First-principles data

## HfVMn₂ (#225)
r²SCAN results
sizes of spin moments (with spin-orbit coupling, Hf): 0.30 μB
sizes of spin moments (with spin-orbit coupling, V): 2.27 μB
sizes of spin moments (with spin-orbit coupling, Mn): 3.07 μB
net spin moment (with spin-orbit coupling): 2.76 μB per formula unit